Simulation summary

We ran r²SCAN on Sn3Pb3STe5 (Cm) and found that its effective mass of electrons is 0.17 m_e.

We ran SCAN+rVV10 on Ag2CdGeS3Se (Cm) and found that its effective mass of electrons is 0.12 m_e.

When C3H9ClSn (P21/m) is calculated with mBJ (remark: doubtful), the effective mass of electrons is 1.12 m_e.

When silver(I) dicyanamide (AgC2N3) (Pnma) is calculated with PBEsol (remark: doubtful), the effective mass of electrons is 0.68 m_e.

We ran PBEsol on Sr4PbO5 (I4/mmm) and found that its effective mass of electrons is 0.19 m_e.

We ran r²SCAN on Bi1 Cs3 Cu1 Rb2 Sb1 (R3m) (4 GPa) and found that its effective mass of electrons is 0.45 m_e.

We ran HSE06 on InB6Sb7 (R3) and found that its effective mass of electrons is 0.30 m_e.

When Au3 Nb1 Se1 Te3 (R3m) is calculated with PBEsol (remark: doubtful), the effective mass of electrons is 0.55 m_e.

When ordered Mg0.5Cd0.5H2F4 (F222) is calculated with r²SCAN, the effective mass of electrons is 0.57 m_e.

When As3 B7 N2 P2 (Cm) is calculated with r²SCAN+rVV10, the effective mass of electrons is 0.50 m_e.

We ran r²SCAN+rVV10 on ordered RbPbAs0.5P0.5 (R3m) (in the Cs2Pb2AsP lattice) and found that its effective mass of electrons is 0.33 m_e.

We ran r²SCAN on O8 P1 Sc2 V1 (I-4m2) and found that its effective mass of electrons is 1.63 m_e.

When Ag1 Ca2 Cl6 Li1 (R3) ((0001) in-plane biaxial strain of +1%) is calculated with HSE06, the effective mass of electrons is 0.48 m_e.

When ZrICl (P-1) is calculated with rVV10, the effective mass of electrons is 0.60 m_e.

When C4H12Br6O4Ta2 (P-1) (1.5 GPa) is calculated with r²SCAN+D3(BJ)-ATM+SOC (remark: doubtful), the effective mass of electrons is 6.07 m_e.

When F6 In1 Ta1 (R-3) is calculated with LDA (remark: doubtful), the effective mass of electrons is 3.16 m_e.